First-principles data

When orthorhombic Au5Cu3Ni (#42) is calculated with SevenNet-0 (machine-learned potential), the volume is 15.3 Å^3/atom. We ran DFT-HSE06 on a Br substitutional on O (4-fold site) in Sr2PbO4-type Cd2SnO4 (1 in every 16 substituted) and found that its energy of substitution is 3.38 eV.